Computed values

Crystal  Space group  System  Functional  Remark  Result  measured
monoclinic Ga8Al3  C2/m  (100) face, 8.5 Å slab  HSE06 hybrid DFT  -  theoretical energy gap 0.0 eV  -
InScO3  R3m  (11-20) surface, 3.4 Å film  HSE06 hybrid DFT  -  theoretical energy gap 3.6 eV  -
Ti6Ru7Al16  Fm-3m  neutral Ru vacancy (site 1 of 2), 29-atom cell  r2SCAN meta-GGA  -  density of electronic states g(E) within roughly 0.4 eV on either side of the Fermi level 0.706 states/eV per atom  -
YSc2N3  Pmmn  (100) surface, 4.9 Å film  r2SCAN meta-GGA  -  average nearest-neighbor distance 2.211 angstrom; extent of the slab's atomic coordinates along the surface normal 3.367 angstrom; minimum interatomic distance 2.150 angstrom  -
PtPd2Te6  R-3  (11-20) surface, 10.5 Å film  HISS  -  density of electronic states g(E) within roughly 0.2 eV on either side of the Fermi level 0.226 states/eV per atom  -
monoclinic Hf2ZrV2Se10  C2/m  sheet, number of layers: 1  HSE06+D3(BJ)  -  theoretical energy gap 0.0 eV  -
alpha-TiAu  -  substitutional tungsten impurity at the gold site, sublattice concentration 1/16  MACE-MPA-0 (machine-learned potential)  -  energy of substitution 2.0 eV  -
monoclinic Sr2MnWO6  P2_1/c  neutral oxygen vacancy defect (site 1 of 3), cell size N_atoms = 40  r²SCAN+rVV10  not the ground state  total magnetization of the cell 18 μB; largest single-site spin moment (m_max) 4.234 μB  -
triclinic ordered Hg0.5Zn0.5Te  P1  neutral tellurium vacancy defect (site 6 of 6), 24-atom simulation cell, with respect to the elemental phases  HSE06 hybrid DFT  doubtful: it includes the strain energy of another functional's geometry  ΔEf 1.5 eV  -
chalcopyrite copper aluminium ditelluride  -  substitutional nickel impurity at the aluminum site, 25% Ni substitution  HSE06 hybrid DFT  -  theoretical HOMO-LUMO energy gap ΔEHL 0.000 eV  -
monoclinic Ba6S5Te  C2/m  substitutional bismuth impurity at the tellurium site, sublattice concentration 1/4  HSE06+SOC  doubtful  theoretical largest energy gap near the Fermi level 0.977 eV; total magnetization of the cell 0.419 μB; magnitude of the largest atomic orbital magnetic moment 0.088 μB  -
Pd  Fm-3m  (311) surface, 8.2 Å film  DFT (PBEsol)  -  vacuum work function 5.1 eV  Pd (Fm-3m): work function 4.99 eV (Richardson value, thermionic emission)
YbPd2Si  -  (010) film, ≈10 Å thick, Pd → Ag substitution at the outermost Pd sites  DFT (PBEsol)  -  vacuum work function 4.0 eV  -
CdI2 (cadmium diiodide)  -  sheet  HISS  -  valence band maximum below the vacuum level 7.4 eV  -
BaPdInGa  R3m  (11-20) surface, 4.5 Å film  DFT (PBEsol)  -  surface formation energy 0.8 J/m^2  -
rhombohedral Mn2Ni3Ge  R-3m  neutral antisite nickel on the germanium sublattice, 24-atom simulation cell, with respect to the elemental phases  PET-OMat-S (machine-learned potential)  -  ΔEf 0.7 eV  -
orthorhombic YSO  Cmce  neutral yttrium vacancy defect, 36-atom simulation cell, with respect to the elemental phases  PET-OMat-S+D3(BJ) (machine-learned potential)  -  ΔEf 10.5 eV  -
tetragonal ordered Hf1.5Ti1.5CN2  P4mm  substitutional oxygen impurity at the nitrogen site (site 3 of 4), sublattice concentration 1/16  HSE12s  -  density of electronic states g(E) within roughly 0.4 eV on either side of the Fermi level 0.213 states/eV per atom  -
Ca2AgCu4As3  P-4m2  neutral Cu-on-As antisite (4-fold site), 30-atom cell, from the pure elements  optPBE-vdW  doubtful: it includes the strain energy of another functional's geometry  ΔEf 0.9 eV  -
monoclinic SrCa4Ag2  P2_1/m  (001) face, 8.2 Å slab  DFT-LDA  -  vacuum work function 2.7 eV  -
Sc6SiSe5  -  (010) film, about 12 Å thick ({110} on the underlying cubic axes)  DFT-LDA  -  density of electronic states g(E) within roughly 0.2 eV on either side of the Fermi level 0.618 states/eV per atom  -
rhombohedral CdZn2S2Se  R3m  -  GW (G0W0@PBEsol)  -  theoretical minimum direct band gap 1.638 eV  -
ZrGe2N4  Cc  In substituting for Zr, 25% In  HSE06 hybrid DFT  -  theoretical largest energy gap near the Fermi level 1.591 eV; theoretical HOMO-LUMO energy gap ΔEHL 1.591 eV; total magnetization of the cell 1 μB; largest single-site spin moment (m_max) 0.601 μB  -
tetragonal Sr2NiO3Cl  P4/nmm  (100) face, 7.6 Å slab  HISS  -  largest single-site spin moment (m_max) 1.180 μB  -